formula & space group & system & method & remark & result \\
\hline
Mo4 cluster adsorbed on the clean (001) surface of monoclinic WO$_3$ & - & lowest form found, unreacted with the surface & r2SCAN+rVV10 & this method missed its lab check; an atom lies within the surface; may include a change of the surface itself; includes a change of depth between the clusters; rests on an intact structure that is metastable against reacting with the surface & binding energy of one atom to the rest of the adsorbed cluster, relative to an isolated adatom (positive if bound) -0.38 eV \\
hexagonal gallium mononitride & - & scandium–vacancy defect pair (Sc$_{\mathrm{Ga}}$–v$_{\mathrm{Ga}}$), charge -2, spin 1/2, about C1 symmetry, nucleus: Sc with 4 N at 1.94 to 2.17 Å, part of the defect, 4.59 Å from the atom with the most spin & PBEsol on HSE06 geometries & transition-metal guests' couplings missed their lab check & scandium-45 isotropic hyperfine constant -0.36 MHz; (A$_∥$ − a$_{iso}$)/2 for the ⁴⁵Sc nucleus -0.40 MHz \\
fluorinated ($\bar{1}$11) surface of monoclinic HfO$_2$ with 18.3 fluorine atoms per square nanometer & - & recoil ejection of HfF5 from the surface, kick along the outward normal to the group HfF5 as a whole with ligands that it shared with its neighbours, which has 3 Hf-O and 7 F-Hf bonds to the surface and whose Hf lies 1.78 Å below the highest atom, 1.31 nm² cell at 0 K, one trajectory after a recoil of 11.4 eV, the departing fragment being the kicked atoms with any ligands that hung on them, less any that have broken away & r2SCAN molecular dynamics & may be off, as the trajectory didn't conserve energy well & greatest force pulling the departing fragment back 8.95 eV/Å; Δz at F$_{max}$ for the departing fragment 0.46 Å \\
a-Si$_3$N$_4$ (4.3 F nm⁻², 4.3 NH nm⁻²) & - & etch step (*N)2(*NH)SiF + H2O(g) → (*N)2SiF(OH)···*NH2 (H2O adding across the Si-N back bond (to *NH)), at the Si that starts bonded to F at 1.59, N at 1.69, N at 1.80 and N at 1.84 Å, 1.16 nm² cell & HSE06-D3(BJ)//r2SCAN+rVV10 & r2SCAN+rVV10 missed its lab check on barriers; its edge-sharing tetrahedra may be unusually reactive; one patch of a glass that a learned potential made; one site of one small amorphous model; the surface is metastable, as it has a lower form & intrinsic activation barrier (referenced to the adsorbed reactants) 2.01 eV; E$_{TS}$ (relative to separated reactants) 1.40 eV \\
wurtzite AlN & P63mc & Ge on Al's site next to a vacancy of Al, charge +1, spin 3/2, about Cs symmetry, nucleus: Al with 4 N at 1.87 to 1.88 Å, 1.88 Å from the atom with the most spin, mean of 2 alike & DD-PBE0 on HSE06 geometries & the sign means little, as η is near 1 & aluminum-27 nuclear quadrupole coupling eQV_zz/h -2.76 MHz \\
N_O-H complex near the a-Al$_2$O$_3$/a-InGaZnO$_4$ interface & - & 0.2 Å into the amorphous InGaZnO4 from interface 1 & HSE06 hybrid DFT & one site in one model; includes a wider rearrangement of the stack; not checked against measurements & E$_B$, positive when bound, relative to interstitial H 4.7 Å deep in amorphous InGaZnO$_4$, E$_F$ = E$_{CBM}$ of amorphous InGaZnO$_4$ 0.86 eV \\
antipolar o-HfO$_2$ (Pbca) with 6.25% Y cation substitution compensated by 1.56% vacancies on the O sublattice & - & clamped to the polar phase's (111) plane at -1% biaxial strain, in its own lowest orientation, one quasi-random Hf30Y2O63 cell & HSE06 on r2SCAN+rVV10 geometries & not checked against measurements & highest occupied level relative to that of the polar Pca2_1 film, aligned at the anions -0.14 eV; conduction-band offset relative to the polar Pca21 film (anion-aligned) 0.44 eV \\
monoclinic zirconium(IV) oxide & - & gallium-on-zirconium substitution (Ga$_{\mathrm{Zr}}$), charge +1, spin 1, about C1 symmetry, nucleus: Zr with 7 O at 2.06 to 2.27 Å, 3.72 Å from the atom with the most spin & DD-PBE0 on HSE06 geometries & a lower, rearranged state exists; the sign means little, as η is near 1 & ⁹¹Zr quadrupole coupling constant C$_Q$ 37.2 MHz \\
decomposition of adsorbed Al(CH$_3$CH(CH$_2$)CH$_3$)2 to Al(CH$_3$CH(CH$_2$)CH$_3$)* + CH$_3$CH(CH$_2$)CH$_3$* on the Al-terminated Ni$_2$Al$_3$(10$\bar{1}$1) slab & - & - & optB88-vdW//rev-vdW-DF2 & this method puts whole depositions too far uphill & energy change of the surface reaction, each species adsorbed on its own -0.69 eV \\
tetragonal ordered Ga$_{0.5}$Al$_{0.5}$Sb & P$\bar{4}$m2 & copper-on-gallium substitution (Cu$_{\mathrm{Ga}}$), an ordered alloy & HSE06 hybrid DFT & - & d$_{min}$(Cu–Sb), q = -1 2.54 Å; displacement of Cu from the lattice site in charge state -1 0.01 Å; d$_{min}$(Cu–Sb), q = -2 2.54 Å; displacement of Cu from the lattice site in charge state -2 0.01 Å \\
MgAl2O4 spinel & Fd-3m & Sb on Al's site & r2SCAN with HSE06 band edges & such peaks were too low in GaN & free-to-bound emission peak (radiative hole capture, initial q = 0) 2.61 eV \\
a-InGaZnO$_4$ (cooling rate 270 K/ps) & - & Zn atom (bonded to 4 O; 3.01 Å from the defect) at an O vacancy with one H 4.0 Å away (charge +1; as H on metal; the missing O was bonded to 1 In and 2 Zn; the metals nearest to the vacant site are Zn at 1.8 Å, In at 2.2 Å, Zn at 2.3 Å, In at 2.8 Å and Ga at 3.1 Å) & HSE06 on r2SCAN geometries & such values missed their lab check; a learned potential made the glass; includes a lasting rearrangement of the glass & ⁶⁷Zn quadrupolar coupling constant C_Q 23.2 MHz \\